Ta2VFe3 (No. 166) by LDA (remark: doubtful) -> bulk modulus 282 GPa